formula; symmetry; case; functional; remark; lowest zone-center optical phonon frequency (negative if imaginary) [cm^-1]
cubic KAgSiF₆; F4̄3m; -; PET-MAD-S 1.6 (machine-learned potential); -; -50.84
hexagonal ordered Mo₀.₅W₀.₅S₂; P6̄m2; +1% biaxial (0001) strain at constant perpendicular cell length; GFN1-xTB (tight binding); doubtful: it relaxed to a cell whose proportions differ from the given one's by over 8%; 21.96
tetragonal TiTaWCo₉; P4mm; -; SevenNet-0 (machine-learned potential); -; 75.72
rhombohedral CuScF₄; R3̄m; -; SevenNet-0 (machine-learned potential); -; -41.72
hexagonal MnB₂; P6/mmm; -2.4% (112̄0) biaxial strain; r2SCAN; "not the ground state; doubtful"; 329.2
cubic MoRu₂Al; Fm3̄m; at 9 gigapascals; PET-OMat-S (machine-learned potential); -; 193.6
tetragonal Au₃La; P4/mmm; -; PET-OMAD-S (machine-learned potential); -; -37.32
alpha-SnO; -; +2.4% strain applied along the [001] axis; PBE+D3(BJ); -; 109.8